Calculated properties

When CuAu (Imma) is calculated with DFT-r2SCAN, the shortest Cu–Cu distance is 2.61 Å and the closest Cu–Au contact distance is 2.67 Å. We ran DFT-r2SCAN on NbMnAs (#62) (remark: metallic, and in good metals electrons carry most of the heat) and found that its bulk/shear modulus ratio is 1.91, its longitudinal speed of sound is 5.69 km/s, its shear wave velocity is 3.16 km/s, its mean sound speed is 3.52 km/s, its Debye characteristic temperature is 424 K and its κ_L,min is 1.1 W/(m K).